Calculated properties

[revTPSS] VTaNbC3 [P3m1, no. 156], Ti_Nb center, 1 in every 4 substituted (remark: doubtful: the cells may differ in a second way, such as a distortion that only some of them made, so their differences needn't come from the stated change): density of states within about 0.4 eV of the Fermi level = 0.370 states/eV per atom
[DFT-LDA] spinel zinc indate (remark: doubtful: it includes the strain energy of another functional's geometry): formation energy = -1.77 eV/atom
[DFT (PBEsol)] ZrTaNb2N4 [P-6m2, no. 187], neutral Zr_Nb center, 32-atom supercell, referenced to the pure elements: formation energy = -1.08 eV
[DFT-LDA] ordered Hf0.8Zr0.2Se2 [C2/m, no. 12] (remark: doubtful: the gap is so narrow that the bands may be inverted): mean electron effective mass = 0.42 m_e
[DFT (PBE)] MgGeO3 (magnesium metagermanate) [C2/m, no. 12], (001) surface, 5.9 Å slab: mean distance to the nearest neighbour = 1.912 Å, distance between the film's outermost nuclei = 4.322 Å, shortest distance between two atoms = 1.859 Å
[DFT-LDA] TiTaCN [R3m, no. 160], Se_C center, 1 in every 7 substituted: density of states within about 0.4 eV of the Fermi level = 0.396 states/eV per atom
[DFT (PBEsol)] W2Mo5 [C2/m, no. 12], (001) surface, 5.2 Å slab: work function = 3.96 eV
[EAM (force field)] Fe2Ni3 [C2/m, no. 12]: shear modulus (Hill average) = 80.18 GPa, Young's modulus (Hill average) = 208.8 GPa, Poisson's ratio (Hill average) = 0.302, longitudinal speed of sound in a polycrystal = 5.602 km/s, transverse speed of sound in a polycrystal = 2.984 km/s, elastic Debye temperature = 451.6 K